Formula & Space group & System & Method & Remark & Formation enthalpy [eV/atom] & experiment \\
\hline
CGe$_{12}$Sn$_3$ & P3m1 & - & MACE-MPA-0 (machine-learned potential) & - & 0.2 & - \\
lanthanum bismuthide & Pm$\bar{3}$m & - & MACE-MPA-0 (machine-learned potential) & - & -0.8 & LaBi (NaCl type, Fm-3m): formation enthalpy -53 kcal/mol \\
K4CdZnSn2 & C2/m & - & optB86b-vdW & doubtful: it includes the strain energy of another functional's geometry & -0.2 & - \\
Hf3Ta3Si4 & Amm2 & - & LAK & doubtful: it includes the strain energy of another functional's geometry & -0.7 & - \\
Co$_2$CrS$_4$ (cobalt chromium sulfide) & I$\bar{4}$2m & - & DFT-LDA & doubtful: it includes the strain energy of another functional's geometry & -0.6 & - \\
NbCoNi2Si5 & Imm2 & - & SOGGA11 & - & -0.4 & - \\
TlTaF$_6$ (thallium tantalum fluoride) & R$\bar{3}$ & - & DFT (PBEsol) & - & -2.9 & - \\
Ni2VAl & Fm-3m & - & DFT-LDA & - & -0.4 & - \\
niobium trialuminide & Pmm2 & - & rSCAN & doubtful: it includes the strain energy of another functional's geometry & -0.3 & NbAl3 (I4/mmm): formation enthalpy -0.308 eV/atom (298 K) \\
NiPd$_8$In$_5$ intermetallic & Amm2 & - & DFT (r2SCAN) & - & -0.5 & - \\
C$_2$CrHfN$_2$Ti$_2$ & Cm & Cm order with 54% unlike pairs & DFT (r2SCAN) & - & -1.3 & - \\
Mg$_4$NiPdGe$_2$ (magnesium nickel palladium germanide) & P$\bar{6}$m2 & - & PET-OMat-S (machine-learned potential) & - & -0.3 & - \\